Simulation summary

Within PET-OMAD-S (machine-learned potential), TaNbW6 (Cmmm) is found to have a Hill-averaged shear modulus GH of 99.53 GPa, a Young's modulus E in the Hill approximation of 265.0 GPa, a highest zone-center phonon frequency of the computed cell of 236.7 cm-1, an energy relative to the P4/mmm ordering of -0.033 meV per atom, a Voigt-Reuss-Hill Poisson ratio ν_VRH of 0.331 and a longitudinal sound speed in the polycrystalline material of 4.713 km s⁻¹.
Zr2VSb (P4/mmm) was studied in PET-OMat-S (machine-learned potential), where its Hill-averaged shear modulus GH equals 38.53 GPa, its Young's modulus E in the Hill approximation equals 103.5 GPa, its elastic stiffness constant C11 equals 165.1 GPa, its elastic stiffness constant C12 equals 93.07 GPa, its elastic stiffness constant C13 equals 68.49 GPa and its elastic stiffness constant C33 equals 198.1 GPa.
Hg4ZnSeTe4 (Cm) was studied in PET-MAD-S 1.6 (machine-learned potential), where its Hill-averaged shear modulus GH equals 13.85 GPa, its Young's modulus E in the Hill approximation equals 37.41 GPa, its Voigt-Reuss-Hill Poisson ratio ν_VRH equals 0.350, its longitudinal sound speed in the polycrystalline material equals 2.851 km s⁻¹, its vt (polycrystal) equals 1.369 km s⁻¹ and its Debye temperature (elastic) equals 143.2 K.
Within PET-OMat-S (machine-learned potential), FeCoNi4Zn2C2 (I4/mmm) is found to have a Hill-averaged shear modulus GH of 84.52 GPa, a Young's modulus E in the Hill approximation of 223.0 GPa, an elastic stiffness constant C11 of 284.9 GPa, an elastic stiffness constant C12 of 203.4 GPa, an elastic stiffness constant C13 of 110.3 GPa and an elastic stiffness constant C33 of 432.9 GPa.